Calculated properties

## FrCu3SeS (No. 156)
r²SCAN+rVV10 results
electron mass (in the ab plane): 0.39 m_e
electron mass (along c): 2.6 m_e

## SmP5O14 (No. 14)
DFT-r2SCAN results
electron mass (at 11° from c): 0.54 m_e
electron mass (at 11° from the normal to the bc plane): 0.57 m_e
electron mass (along b): 0.58 m_e

## Rb4TlLa3S8 (No. 166)
r²SCAN+rVV10 results
electron mass (in the ab plane): 0.23 m_e
electron mass (along c): 0.62 m_e

## Rb2Tl3PuO6 (No. 12)
DFT-r2SCAN results
electron mass (along b): 2.8 m_e
electron mass (at 15° from [101]): 2.8 m_e
electron mass (at 12° from [10−1]): 4.8 m_e

## BiCrF5 (No. 15)
r²SCAN+U results
electron mass (normal to the bc plane): 0.87 m_e
electron mass (along c): 4.3 m_e
electron mass (along b): 7.3 m_e

## BiSnTaO6 (No. 163)
DFT-r2SCAN results
electron mass (in the ab plane): 0.39 m_e
electron mass (along c): 0.93 m_e

## Gd2TiMoO8 (I-4)
DFT-r2SCAN results
electron mass (in the ab plane): 2.5 m_e

## C2H2KN9 (P21/c)
r²SCAN+rVV10 results
electron mass (at 8° from a): 24 m_e
electron mass (at 8° from the normal to the ab plane): 40 m_e
electron mass (along b): 43 m_e

## Y2Bi2O7 (No. 4)
DFT-r2SCAN results
electron mass (along b): 1.6 m_e
electron mass (at 17° from the normal to the bc plane): 45 m_e

## Ag5SbS4 (No. 71)
DFT-r2SCAN results
electron mass (along a): 0.16 m_e
electron mass (along b): 0.36 m_e
electron mass (along c): 42 m_e

## TmNi2SbO6 (R3)
r²SCAN+U results
electron mass (in the ab plane): 0.40 m_e
electron mass (along c): 0.43 m_e

## CoU2F10·8H2O (P21/c)
r²SCAN+U+rVV10 results
electron mass (along c): 6.3 m_e